{"compound": "gaseous WSCl2", "system": "name: dichlorosulfidotungsten", "method": "B2GP-PLYP-D3(BJ)//ωB97X-D3(BJ)", "remark": "the singlet is spin-contaminated, so the true gap may differ much; a ground state's spin is unsure", "relative electronic energy of the singlet (triplet = 0) [eV]": 0.01}
{"compound": "gaseous MoO2H⁻", "system": "triplet, anion of: hydridodioxomolybdenum", "method": "r2SCAN-D4//ωB97X-D3(BJ)", "remark": "the singlet is spin-contaminated, so the true gap is probably about twice this", "relative electronic energy of the singlet (triplet = 0) [eV]": 0.15}
{"compound": "gaseous ClO⁺", "system": "triplet, cation of: chlorine monoxide", "method": "ωB97M-V//ωB97X-D3(BJ)", "remark": "the singlet is spin-contaminated, so the true gap is probably about twice this", "relative electronic energy of the singlet (triplet = 0) [eV]": 0.47}
{"compound": "gaseous IrBr2⁻", "system": "triplet, anion of: iridium dibromide", "method": "PBE0-D3(BJ)//ωB97X-D3(BJ)", "remark": "the singlet is spin-contaminated, so the true gap is probably about twice this", "relative electronic energy of the singlet (triplet = 0) [eV]": 0.39}
{"compound": "gaseous CuCl(OH)⁺", "system": "triplet, cation of: chloro(hydroxo)copper", "method": "PBE0-D3(BJ)//ωB97X-D3(BJ)", "remark": "the singlet is spin-contaminated, so the true gap is probably about twice this; a ground state's spin is unsure", "relative electronic energy of the singlet (triplet = 0) [eV]": 0.11}
{"compound": "gaseous Mo(NtBu)F⁻", "system": "triplet, anion of: (tert-butylimido)fluoromolybdenum", "method": "ωB97M-V//ωB97X-D3(BJ)", "remark": "the singlet is spin-contaminated, so the true gap is probably about twice this", "relative electronic energy of the singlet (triplet = 0) [eV]": 0.43}
{"compound": "gaseous RhMeF⁺", "system": "triplet, cation of: fluoro(methyl)rhodium", "method": "ωB97M-V//ωB97X-D3(BJ)", "remark": "the singlet is spin-contaminated, so the true gap may differ much", "relative electronic energy of the singlet (triplet = 0) [eV]": 0.15}
{"compound": "gaseous Ge(SiH3)⁻", "system": "triplet, anion of: (silyl)germanium", "method": "ωB97M-V//ωB97X-D3(BJ)", "remark": "the singlet is spin-contaminated, so the true gap is probably about twice this", "relative electronic energy of the singlet (triplet = 0) [eV]": 0.22}
{"compound": "gaseous RhHCl2", "system": "name: dichlorohydridorhodium", "method": "PBE0-D3(BJ)//ωB97X-D3(BJ)", "remark": "a ground state's spin is unsure", "relative electronic energy of the singlet (triplet = 0) [eV]": 0.19}
{"compound": "gaseous Mo(EtCp)H2⁺", "system": "triplet, rearranged, cation of: (ethylcyclopentadienyl)dihydridomolybdenum", "method": "ωB97M-V//ωB97X-D3(BJ)", "relative electronic energy of the singlet (triplet = 0) [eV]": 0.35, "ΔE_elec (quintet − triplet) [eV]": 0.43}
{"compound": "gaseous MoCl3(PMe3)⁺", "system": "triplet, cation of: trichloro(trimethylphosphine)molybdenum", "method": "PBE0-D3(BJ)//ωB97X-D3(BJ)", "remark": "the singlet is spin-contaminated, so the true gap is probably about twice this", "relative electronic energy of the singlet (triplet = 0) [eV]": 0.35}
{"compound": "gaseous Ti(NEtMe)⁻", "system": "triplet, anion of: (ethylmethylamido)titanium", "method": "B2GP-PLYP-D3(BJ)//ωB97X-D3(BJ)", "remark": "the singlet is spin-contaminated, so the true gap is probably about twice this", "relative electronic energy of the singlet (triplet = 0) [eV]": 0.50}
{"compound": "gaseous Ir(C5Me5)(CO)", "system": "name: carbonyl(pentamethylcyclopentadienyl)iridium", "method": "r2SCAN-D4//ωB97X-D3(BJ)", "remark": "the singlet is spin-contaminated, so the true gap may differ much; a ground state's spin is unsure", "relative electronic energy of the singlet (triplet = 0) [eV]": 0.11}
{"compound": "gaseous RhCp2⁻", "system": "triplet, anion of: bis(cyclopentadienyl)rhodium", "method": "B2GP-PLYP-D3(BJ)//ωB97X-D3(BJ)", "remark": "the singlet is spin-contaminated, so the true gap is probably about twice this", "relative electronic energy of the singlet (triplet = 0) [eV]": 0.27}
{"compound": "gaseous MoSCl⁺", "system": "triplet, cation of: chlorosulfidomolybdenum", "method": "r2SCAN-D4//ωB97X-D3(BJ)", "remark": "the singlet is spin-contaminated, so the true gap is probably about twice this", "relative electronic energy of the singlet (triplet = 0) [eV]": 0.28}
{"compound": "gaseous Rh(EtCp)2⁻", "system": "triplet, anion of: bis(ethylcyclopentadienyl)rhodium", "method": "r2SCAN-D4//ωB97X-D3(BJ)", "remark": "a ground state's spin is unsure", "relative electronic energy of the singlet (triplet = 0) [eV]": 0.02}